First-principles data

We ran DFT-r2SCAN on the C atom occupying a grain-boundary interstice in hcp Ru, asymmetric 64° boundary, (8 9̄ 1 12)/(3 2 5̄ 1̄8) (site ranked 3 of 106 from the most stable by a learned potential, 0.8 solute atoms per nm²) and found that its shortest C-Ru distance is 1.99 Å, its Bader charge of the C solute is -0.72 e and its Voronoi volume of the C solute is 10.9 Å³.